Simulation summary

[r2SCAN+rVV10] Bi2InSbS2Te4, sheet (remark: doubtful): conduction band minimum below the vacuum level = 4.41 eV
[HSE06@PBE] AlGa2As3 (#44), (100) surface plane, 8.0 Å film: conduction band minimum below the vacuum level = 3.73 eV
[vdW-DF-cx] GeBi2Te4 (#166), nanosheet, 1 layer: conduction band minimum below the vacuum level = 4.19 eV
[DFT-PBE] ordered In0.2Ga0.4Al0.4As (#160), (11-20) surface plane, 6.2 Å film: conduction band minimum below the vacuum level = 4.74 eV
[r2SCAN+D3(BJ)] PbSn3O8 (Cmmm), (010) surface, 10.3 Å film: conduction band minimum below the vacuum level = 6.99 eV
[revPBE+D3(BJ)] In3Al2As2Sb3 (R3m), (11-20) surface, 8.9 Å film: conduction band minimum below the vacuum level = 3.59 eV
[DFT-PBE] RuGeS (#31), (100) surface plane, 7.4 Å film: conduction band minimum below the vacuum level = 4.46 eV
[DFT-PBE] InBP2 (R3m), (11-20) surface, 3.7 Å film: conduction band minimum below the vacuum level = 4.19 eV
[HSE06@PBE] BiSbS3 (#62), nanosheet, 2 layers: conduction band minimum below the vacuum level = 3.98 eV
[DFT-PBEsol] Si2N2O, (110) film, about 9 Å thick, with P for the outermost N: conduction band minimum below the vacuum level = 3.91 eV
[DFT-PBEsol] ordered Mg0.5Cd0.5S0.5Se0.5 (#156), (11-20) surface plane, 8.3 Å film: conduction band minimum below the vacuum level = 3.97 eV
[DFT (LDA)] PbSnO2 (#129), nanosheet, 1 layer (remark: doubtful): conduction band minimum below the vacuum level = 2.12 eV
[DFT-PBE] beta-YDS, (110) surface plane, 10.8 Å film: conduction band minimum below the vacuum level = 2.08 eV
[DFT-PBEsol] rock-salt NaCl (Fm-3m), (110) surface, 9.9 Å film: conduction band minimum below the vacuum level = 1.89 eV [experiment: NaCl (rock salt, Fm-3m): electron affinity 0.5 eV (single crystal, from lowering of Na work function at Na colloids in NaCl, photoconductivity versus photoemission threshold)]
[DFT-PBEsol] W3Te4S2, nanosheet: conduction band minimum below the vacuum level = 3.59 eV
[DFT-r2SCAN] antifluorite disodium telluride, (111) surface plane, 8.2 Å film: conduction band minimum below the vacuum level = 1.43 eV
[r2SCAN+rVV10] SnTi3S8 (#164), nanosheet, 1 layer: conduction band minimum below the vacuum level = 6.33 eV
[PBE+D3(BJ)] Sb2Se3 (Pnma), sheet, 2 layers: conduction band minimum below the vacuum level = 4.23 eV [experiment: Sb2Se3 (Pnma): electron affinity 4.15 eV]
[DFT-PBE] AlGaInP3 (#8), (010) surface plane, 4.0 Å film: conduction band minimum below the vacuum level = 3.65 eV
[PBE0@PBE] MoHfO5 (#31), (100) surface plane, 5.7 Å film: conduction band minimum below the vacuum level = 3.57 eV
[DFT-HSE06] ordered Zr0.5Ti0.5O2 (#119), (100) surface plane, 3.9 Å film: conduction band minimum below the vacuum level = 2.90 eV
[DFT-PBEsol] PbSnS2 (#123), (110) surface plane, 5.9 Å film: conduction band minimum below the vacuum level = 3.02 eV
[DFT-HSE06] zinc-blende Si0.5Ge0.5, (110) surface plane, 4.0 Å film, hydrogen-capped: conduction band minimum below the vacuum level = 2.55 eV
[rev-vdW-DF2] copper germanium telluride (#44), (100) surface plane, 4.3 Å film: conduction band minimum below the vacuum level = 4.08 eV